DFT results

Hf2Zr2CN3 in R-3m, neutral N vacancy (next to 6 Zr), 32-atom cell, from the pure elements; PBEsol (remark: doubtful); formation enthalpy: 3.56 eV
InGaNAs in #160, Ga_As[0], 28-atom cell, from the pure elements; r2SCAN (remark: doubtful: it includes the strain energy of another functional's geometry); formation enthalpy: 1.93 eV
AuBe5-type ZrNi5 in F-43m, neutral Ni-on-Zr antisite, 24-atom cell, Zr-rich; PBE; formation enthalpy: 3.99 eV
InGaPSb in R3m, neutral Sb vacancy (next to 1 Ga and 3 In), 32-atom cell, from the pure elements; r2SCAN (remark: doubtful); formation enthalpy: 1.58 eV